Computed values

| crystal | case | method | total spin-up minus spin-down population of the Cd atoms [electrons] | total spin-up minus spin-down population of the Fe atoms [electrons] | total spin-up minus spin-down population of the Ga atoms [electrons] | total spin-up minus spin-down population of the N atoms [electrons] |
|---|---|---|---|---|---|---|
| wurtzite GaN | iron incorporated on the gallium sublattice neighboring cadmium incorporated on the gallium sublattice, charge 0, spin 2, about C1 symmetry | PBEsol on HSE06 geometries | 0.00 | 3.22 | 0.16 | 0.62 |